Calculated properties

ordered Sn<sub>0.5</sub>Ge<sub>0.5</sub>Se (P2<sub>1</sub>/m)
functional: DFT (LDA)
remark: doubtful
electron effective mass: 0.20 m_e

BaCaTi2O6 (P4/mmm)
functional: DFT (LDA)
lattice constant a: 3.872 Å
lattice constant c: 7.725 Å
density: 5.291 g/cm³
mean distance to the nearest neighbour: 2.075 Å
mean distance from Ca to its 12 nearest neighbours: 2.686 Å

Ir4SiGe3 (R3), Sb substituting for Si, 1 in 4
functional: DFT-PBEsol
substitution energy: 1.7 eV

ordered LiGaSi<sub>0.5</sub>Ge<sub>0.5</sub> (P-4m2)
functional: vdW-DF-C09
energy of mixing from LiGaSi and LiGaGe in the F-43m structure: 2.227 meV/atom

Nb2CrFe (P4/mmm)
functional: DFT-PBEsol
magnetic moment: 0.1 μB/atom

PbSnS2 (R-3m), (10-10) surface, 8.3 Å film
functional: DFT (LDA)
remark: doubtful: it includes the strain energy of another functional's geometry
surface energy: 0.5 J/m2

RuZrTiN<sub>3</sub> (P3m1), sulfur dopant on a nitrogen site (next to 3 Ru and 3 Ti), S doping level: 8.33%
functional: DFT-PBEsol
lattice constant a: 3.184 Å
lattice constant c: 7.362 Å
mean distance from the doped site to its 6 nearest neighbours: 2.393 Å
change in volume per atom: 6.154 %

PdPtGe (Pm)
functional: DFT-PBEsol
density of states within about 0.4 eV of the Fermi level: 0.229 states/eV per atom

fergusonite lutetium tantalate (C2/c)
functional: DFT-PBE
lattice constant a: 6.921 Å
lattice constant b: 10.85 Å
lattice constant c: 5.029 Å
density: 9.811 g/cm³
mean distance to the nearest neighbour: 1.957 Å
β of the conventional cell: 131.2 °
experiment: LuTaO4 (phase not stated): density = 9.75 g/cm³

TaW3 (R-3m)
functional: DFT-PBE
elastic Debye temperature: 338.4 K

hcp nickel(10-10) surface, slab thickness = 12.9 Å
functional: DFT-PBE
density of states within about 0.2 eV of the Fermi level: 2.017 states/eV per atom
spin polarisation near the Fermi level: -82.77 %
largest spin moment on one atom: 0.700 μB

W<sub>2</sub>MoSi<sub>6</sub>(110) surface (Fmmm), slab thickness = 7.8 Å
functional: DFT-PBE
density of states within about 0.2 eV of the Fermi level: 0.427 states/eV per atom

clausthalite (lead selenide), (110) face, slab thickness = 6.6 Å
functional: DFT-PBE
work function: 4.4 eV

AuGa<sub>2</sub>(111) surface (Fm-3m), slab thickness = 10.5 Å
functional: DFT (r2SCAN)
theoretical band gap: 0.0 eV
experiment: bulk AuGa2 (CaF2 type, Fm-3m): band gap = 0 eV (a metal, no gap)

ordered W<sub>0.5</sub>Mo<sub>0.5</sub>Se<sub>1.5</sub>Te<sub>0.5</sub> (Pmn2<sub>1</sub>), 2D sheet, 1L
functional: rev-vdW-DF2
electron effective mass: 0.55 m_e

TlInP<sub>2</sub>S<sub>7</sub> (C2), arsenic dopant on a phosphorus site, 1 in every 6 substituted
functional: DFT (r2SCAN)
remark: doubtful: it includes the strain energy of another functional's geometry
substitution energy: 1.1 eV

ordered Sc<sub>0.4</sub>In<sub>0.4</sub>Al<sub>0.2</sub>N (Imm2)
functional: PET-MAD-S 1.6 (machine-learned potential)
lowest optical phonon at the zone centre (negative if imaginary): -190.0 cm⁻¹

ordered Hf<sub>0.75</sub>Zr<sub>0.25</sub>O<sub>2</sub> (Pmm2), neutral hafnium vacancy (site 1 of 2), 24-site supercell, all Δμ = 0 relative to the elemental phases
functional: MACE-MPA-0 (machine-learned potential)
formation energy: 15.9 eV

SrCa (P4/mmm), (110) surface, 14.4 Å film
functional: DFT-PBEsol
work function: 1.3 eV

molybdenum diselenide (MoSe<sub>2</sub>), 2D sheet
functional: DFT-PBE
ionization potential: 5.3 eV

Zr<sub>2</sub>PtCu(110) surface (P4/mmm), slab thickness = 7.0 Å
functional: EAM (force field)
surface energy: 1.8 J/m2

Cs<sub>5</sub>KZnSe<sub>4</sub> (Cc)
functional: DFT-PBE
mean distance from K to its 9 nearest neighbours: 3.755 Å
mean distance from Cs to its 9 nearest neighbours: 3.868 Å

ordered Hf<sub>0.5</sub>Ti<sub>0.5</sub>O<sub>2</sub> (I4<sub>1</sub>/a)
functional: DFT-PBEsol
density: 7.705 g/cm³
mean distance to the nearest neighbour: 1.893 Å
lattice constant a: 4.924 Å
lattice constant c: 10.32 Å
mean distance from Hf to its 4 nearest neighbours: 2.121 Å
mean distance from Ti to its 4 nearest neighbours: 1.847 Å
experiment: Hf0.5Ti0.5O2 (Pbcn): density = 7.21 g/cm³

monoclinic lithium carbonate, neutral oxygen vacancy (3-fold site), 36-site supercell, all Δμ = 0 relative to the elemental phases
functional: MACE-MPA-0 (machine-learned potential)
formation energy: 5.1 eV

nickel monosilicide (NiSi), thin film exposing the (010) face, ca. 10 Å thick
functional: DFT-PBEsol
lattice constant a: 2.966 Å
lattice constant b: 4.686 Å
mean distance to the nearest neighbour: 2.311 Å
height between the outermost atoms: 8.133 Å

AgCdSb(110) surface (F-43m), slab thickness = 6.9 Å
functional: DFT-PBEsol
density of states within about 0.2 eV of the Fermi level: 0.414 states/eV per atom

K<sub>4</sub>ZnAs<sub>2</sub>(11-20) surface (R-3m), slab thickness = 11.4 Å
functional: DFT-PBEsol
ionization potential: 2.8 eV

ordered Sn<sub>0.25</sub>Si<sub>0.75</sub>(11-20) surface (R3m), hydrogen-terminated film, 8.1 Å thick
functional: DFT (r2SCAN)
electron affinity: 3.4 eV

KSbS<sub>2</sub> (C2/c)
functional: PET-OMAD-S (machine-learned potential)
volume: 29 Å³/atom

MnFeNi2 (I-4m2), (100) surface, 3.5 Å film
functional: PET-OMat-S (machine-learned potential)
remark: not the ground state
surface energy: 2.2 J/m2

CaZrSi<sub>2</sub>(010) surface (Amm2), slab thickness = 10.2 Å
functional: DFT-PBEsol
remark: doubtful: it includes the strain energy of another functional's geometry
surface energy: 1.7 J/m2

antimony selenide (Sb<sub>2</sub>Se<sub>3</sub>) (Pnma), 2D sheet, 1L
functional: PBE+D3
theoretical band gap: 0.8 eV
experiment: bulk Sb2Se3 (Pnma): band gap = 1.15 eV